First-principles data

Calculations on gallium vacancy near the heterointerface of pseudomorphic Al0.25Ga0.75N grown on GaN(0001) (in GaN, 3.6 Å from interface 1 (GaN (0001), Ga face, against Al0.25Ga0.75N), 4 N neighbours) with HSE06 hybrid DFT (remark: one site in one model; shallow levels aren't counted; the defect moves or rebonds away from this site; includes a wider rearrangement of the stack) yield a stable charge with the Fermi level at the VBM of GaN of 4 e and a stable charge with the Fermi level at the CBM of GaN of -3 e.